First-principles data

formula & space group & theory & result \\
\hline
BaIr$_2$GaP & I4mm & r²SCAN & absolute value of the nuclear quadrupole coupling constant of gallium 9.41 MHz; maximum gallium nuclear quadrupole resonance (NQR) frequency 4.71 MHz; V$_{zz}$ at the P nucleus -0.68 ×10²¹ V/m²; P quadrupolar asymmetry parameter η$_Q$ 0.00 \\
ZrVNi & Imma & r²SCAN & absolute value of the nuclear quadrupole coupling constant of vanadium 2.77 MHz; maximum vanadium nuclear quadrupole resonance (NQR) frequency 0.533 MHz; V$_{zz}$ at the Ni nucleus -2.38 ×10²¹ V/m²; Ni quadrupolar asymmetry parameter η$_Q$ 0.85; absolute value of the nuclear quadrupole coupling constant of nickel 9.32 MHz; maximum nickel nuclear quadrupole resonance (NQR) frequency 5.19 MHz \\
NpOCl & R$\bar{3}$m & r2SCAN+rVV10 & absolute value of the nuclear quadrupole coupling constant of chlorine 2.05 MHz; maximum chlorine nuclear quadrupole resonance (NQR) frequency 1.04 MHz \\
Ti$_3$Mo$_2$In & P4/mmm & r²SCAN & absolute value of the nuclear quadrupole coupling constant of indium 184 MHz; maximum indium nuclear quadrupole resonance (NQR) frequency 30.7 MHz \\
La3HfP5 & P63/mcm & r²SCAN & absolute value of the nuclear quadrupole coupling constant of hafnium 895 MHz; maximum hafnium nuclear quadrupole resonance (NQR) frequency 192 MHz \\
SrEuCl4 & P4/mmm & r2SCAN+rVV10 & absolute value of the nuclear quadrupole coupling constant of europium 4.08 MHz; maximum europium nuclear quadrupole resonance (NQR) frequency 1.23 MHz; V$_{zz}$ at the Cl nucleus -0.27 ×10²¹ V/m²; Cl quadrupolar asymmetry parameter η$_Q$ 0.92; absolute value of the nuclear quadrupole coupling constant of chlorine 0.525 MHz; maximum chlorine nuclear quadrupole resonance (NQR) frequency 0.297 MHz \\
C$_{16}$H$_{14}$Cl$_2$CuN$_4$S$_2$ & P2$_1$/c & r2SCAN+rVV10 & absolute value of the nuclear quadrupole coupling constant of sulfur 35.4 MHz; maximum sulfur nuclear quadrupole resonance (NQR) frequency 19.8 MHz; V$_{zz}$ at the Cl nucleus 13.9 ×10²¹ V/m²; Cl quadrupolar asymmetry parameter η$_Q$ 0.29; absolute value of the nuclear quadrupole coupling constant of chlorine 27.4 MHz; maximum chlorine nuclear quadrupole resonance (NQR) frequency 13.9 MHz \\
Sr2CoCuP2 & P-6m2 & r²SCAN & absolute value of the nuclear quadrupole coupling constant of cobalt 91.5 MHz; maximum cobalt nuclear quadrupole resonance (NQR) frequency 17.7 MHz; V$_{zz}$ at the Cu nucleus 13.0 ×10²¹ V/m²; Cu quadrupolar asymmetry parameter η$_Q$ 0.01; absolute value of the nuclear quadrupole coupling constant of copper 69.3 MHz; maximum copper nuclear quadrupole resonance (NQR) frequency 34.6 MHz \\
CaCuScTe2Se & Cmcm & r²SCAN & absolute value of the nuclear quadrupole coupling constant of copper 2.26 MHz; maximum copper nuclear quadrupole resonance (NQR) frequency 1.14 MHz; V$_{zz}$ at the Sc nucleus -0.66 ×10²¹ V/m²; Sc quadrupolar asymmetry parameter η$_Q$ 0.80; absolute value of the nuclear quadrupole coupling constant of scandium 3.51 MHz; maximum scandium nuclear quadrupole resonance (NQR) frequency 0.700 MHz \\
pyrite-type NiS2 & Pa-3 & r²SCAN & absolute value of the nuclear quadrupole coupling constant of sulfur 34.4 MHz; maximum sulfur nuclear quadrupole resonance (NQR) frequency 17.2 MHz \\
MnPd$_6$Sb$_2$ & C2/m & r²SCAN & absolute value of the nuclear quadrupole coupling constant of antimony 51.5 MHz; maximum antimony nuclear quadrupole resonance (NQR) frequency 14.7 MHz \\
Zr2Co5GaB2 & P4/mbm & r²SCAN & absolute value of the nuclear quadrupole coupling constant of gallium 18.4 MHz; maximum gallium nuclear quadrupole resonance (NQR) frequency 9.18 MHz; V$_{zz}$ at the B nucleus -0.14 ×10²¹ V/m²; B quadrupolar asymmetry parameter η$_Q$ 0.99; absolute value of the nuclear quadrupole coupling constant of boron 0.136 MHz; maximum boron nuclear quadrupole resonance (NQR) frequency 0.078 MHz \\
ZrPtZn & Cmcm & r²SCAN & absolute value of the nuclear quadrupole coupling constant of zinc 20.2 MHz; maximum zinc nuclear quadrupole resonance (NQR) frequency 5.94 MHz \\
CoZnGe & P4/nmm & r²SCAN & absolute value of the nuclear quadrupole coupling constant of zinc 12.6 MHz; maximum zinc nuclear quadrupole resonance (NQR) frequency 3.77 MHz; V$_{zz}$ at the Ge nucleus -6.58 ×10²¹ V/m²; Ge quadrupolar asymmetry parameter η$_Q$ 0.00; absolute value of the nuclear quadrupole coupling constant of germanium 31.2 MHz; maximum germanium nuclear quadrupole resonance (NQR) frequency 5.20 MHz \\
CoSbAsO$_6$ & P$\bar{3}$1c & r2SCAN+U & absolute value of the nuclear quadrupole coupling constant of antimony 93.9 MHz; maximum antimony nuclear quadrupole resonance (NQR) frequency 28.2 MHz; V$_{zz}$ at the As nucleus 1.95 ×10²¹ V/m²; As quadrupolar asymmetry parameter η$_Q$ 0.00; absolute value of the nuclear quadrupole coupling constant of arsenic 14.7 MHz; maximum arsenic nuclear quadrupole resonance (NQR) frequency 7.34 MHz \\
K$_2$ZrBr$_2$Cl$_4$ & C2/m & r2SCAN+rVV10 & absolute value of the nuclear quadrupole coupling constant of zirconium 15.8 MHz; maximum zirconium nuclear quadrupole resonance (NQR) frequency 4.70 MHz; V$_{zz}$ at the Br nucleus 10.6 ×10²¹ V/m²; Br quadrupolar asymmetry parameter η$_Q$ 0.14; absolute value of the nuclear quadrupole coupling constant of bromine 79.3 MHz; maximum bromine nuclear quadrupole resonance (NQR) frequency 39.8 MHz \\